Simulation summary

Compound & Symmetry & Case & Theory & Remark & Result \\
\hline
Si–N bond rupture upon H$_{3}$PO$_{4}$ attack on the silicon nitride model compound SiF$_{3}$-NHSi(NH$_{2}$)$_{3}$ in aqueous media & - & 3 extra explicit H2O, [etchant] = 1 M, associative pathway & r2SCAN-D4/SMD//B3LYP-D4 & this method missed its lab check & Gibbs free energy of the product complex relative to the separated reactants at 25 °C -68.8 kJ mol⁻¹ \\
H interstitial in an amorphous In-Ge mixed oxide (In:Ge = 5:1 by moles of metal) & - & - & HSE06 hybrid DFT & a learned potential made the glass; not checked against measurements & standard deviation among sites of the lowest single-hop oxygen-to-oxygen proton hopping barrier, charge state +1 0.30 eV \\
interstitial H in amorphous In-Sn oxide (In:Sn = 5:1) & - & 155-atom sample no. 1 & DD-PBE0 & a learned potential made the glass; the activation energy is too high, to judge by measurements on In-Ga-Zn oxides & effective long-range hopping barrier with the deepest site as energy zero, charge +1 1.39 eV \\
RuSi & Pm-3m & vacancy-mediated potassium diffusion, at a Si lattice site with a paired Si vacancy, rich limits bounded by the pure elements or by spontaneously forming vacancies, no competing compounds included & r2SCAN meta-GGA & this method missed its lab check; may not be converged with the cell's size; diffusion in real samples may be far faster & Ru-rich activation energy for diffusion via equilibrium vacancies 2.06 eV; Si-rich activation energy for diffusion via equilibrium vacancies 2.33 eV \\
aqueous conversion of [Zr(C7H5O2)(OH)3(H2O)2] (octahedral, singlet, ligand bound by 1 carboxyl O) to [Zr(C7H5O2)(OH)3(H2O)3] (pentagonal bipyramidal, singlet, ligand bound by 1 carboxyl O) & - & balanced by liquid water; ligand, in any protonation state: benzoate & ωB97M-V/SMD//B3LYP-D4 with 12 explicit outer waters and a learned potential's vibrations & not checked against measurements; unsure by about 10 kJ/mol & ΔG° at 25 °C 9.0 kJ mol⁻¹ \\
intermediate of the gas-phase abstraction NiCl2 + GeH3 → NiCl + GeH3Cl & - & 2S+1 = 2, both reacting bonds (old and new) present & PBE0-D3(BJ)//ωB97X-D3(BJ) & not checked against measurements & 298 K enthalpy referenced to the isolated reactants -151.3 kJ mol⁻¹ \\
Bi/K co-doped perovskite CaTiO$_{3}$ (1 Bi_Ca + 1 K_Ca per 8 f.u.) & - & unstressed, most stable arrangement identified, Pm space group, pseudo-cubic notation with a ≤ b ≤ c & DFT-LDA & not checked against measurements; the perovskite cell's tilts and polarity may come from its cation order; functionals give different space groups; the cell is polar, so this may be a frozen ferroelectric's response; includes local shifts around the defects & P$_{ion}$ (formal charges) 34.5 μC/cm² \\
H transfer to the surface (SiH$_{3}$Cl* → SiH$_{2}$Cl* + H*) on the Si-terminated CoSi$_{2}$(111) slab with a preadsorbed Cl layer of 9.9 atoms nm⁻² & - & periodic surface cell of 1.12 square nanometres & harmonic transition-state theory on optB88-vdW//rev-vdW-DF2 & the same calculation in rev-vdW-DF2 missed its lab check on clean surfaces' barriers; the layer has a lower arrangement that the search missed; the surface itself rearranges; the layer rearranges into a higher form than its reference, and a lower one may exist; may include a further rebuilding of the surface; DFT didn't follow the whole path & log10 of the unblocked reaction probability per gas-surface encounter at 300 °C (no blocking by the layer) -13.0 \\
monoclinic HfO2 & P21/c & Ag on Hf's site, charge 0, spin 1/2, about C1 symmetry, nucleus: O with 3 Hf at 2.07 to 2.15 Å, 2.68 Å from the atom with the most spin & r2SCAN on HSE06 geometries & in a test radical the isotropic part was over 25% off the all-electron value & a$_{iso}$(¹⁷O) -5.02 MHz; electron–nuclear dipolar coupling constant T for ¹⁷O (A∥ = A$_{iso}$ + 2T) -5.20 MHz \\
reaction HfHCpN* → HfH(Cp)* + N* on Hf/N-terminated HfN(100) & - & - & rev-vdW-DF2 & - & r(Hf···N) of the scissile bond in the transition structure 3.02 Å; ν$_{imag}$ of the transition state (magnitude, slab frozen) 25 cm⁻¹; net Bader charge on the adsorbate in the activated complex -1.12 e; E$_{ZPE}$(TS) − E$_{ZPE}$(IS) -0.01 eV \\
Zn(C$_{2}$H$_{5}$)$_{2}$(a) → Zn(C$_{2}$H$_{5}$)(a) + C$_{2}$H$_{5}$(a) on chlorine-precovered ruthenium (0001) at 5.9 Cl nm⁻² & - & periodic surface cell of 1.02 square nanometres & r2SCAN+rVV10//rev-vdW-DF2 & the same calculation in rev-vdW-DF2 missed its lab check on clean surfaces' barriers; no saddle was found on the path; the clean surface's value is doubtful & shift in the gas-referenced energy maximum of the proposed path relative to the clean surface 0.27 eV \\
amorphous InGaZnO$_{4}$ quenched at 270 K/ps & - & H atom (neighbours Zn at 1.75 Å (which has 3 O), In at 1.88 Å (4 O); nearest O at 2.65 and 2.68 Å) at an O vacancy holding one H (charge 0; as H on metal; the missing O was bonded to 2 In and 1 Zn; nearest metals In at 2.0 Å, Zn at 2.1 Å, In at 2.6 Å, Ga at 3.2 Å and Ga at 3.3 Å) & LAK on r2SCAN geometries & not checked against measurements; a learned potential made the glass; it may ionize in a larger cell; this form is never the stable one in HSE06 & ¹H Fermi contact hyperfine coupling 13.3 MHz; ¹H HFCC (smallest-magnitude principal component) 11.9 MHz; ¹H hyperfine coupling tensor principal component (intermediate in magnitude) 12.1 MHz; ¹H HFCC (largest-magnitude principal component) 16.0 MHz \\
hexagonal La2O3 & P-3m1 & Co on La's site, in the growth that favours it most, with chemical potentials relative to the elements of -2.03 eV for Co and -7.53 eV for La & r2SCAN with HSE06 band edges & an unsure finite-size correction; not checked against measurements & E$_{form}$ at the VBM (q = -4) 17.77 eV \\
amorphous multicomponent oxide with In, Ga and Zn cations in a mole ratio of 1:1:2 & - & O atom (bonded to 2 In and 2 Zn at 2.01 to 2.28 Å), quenched sample no. 8, free of defects & HSE06 on r2SCAN geometries & such values missed their lab check; a learned potential made the glass & ¹⁷O quadrupole coupling constant (C_Q) -4.65 MHz \\
WC & P-6m2 & dissolved Re, rich limits set by the pure elements or spontaneous vacancies, ignoring other compounds & r2SCAN meta-GGA & not checked against measurements & equilibrium interstitial diffusion activation energy Q in the W-rich limit, measured from its lowest-energy site 13.43 eV; equilibrium interstitial diffusion activation energy Q in the C-rich limit, measured from its lowest-energy site 13.89 eV \\
monoclinic ZrO$_{2}$ & - & nearest-neighbor Y$_{\mathrm{Zr}}$–C$_{\mathrm{O}}$ pair, charge +2, spin 1/2, on the O site with 3 Zr at a mean 2.09 Å, about C1 symmetry, nucleus: Zr with 7 O at 2.10 to 2.23 Å, 2.93 Å from the atom with the most spin & PBEsol on HSE06 geometries & the isotropic part is numerically unsure by about 3 MHz; the isotropic part lacks core polarization & isotropic hyperfine parameter a for zirconium-91 -10.9 MHz \\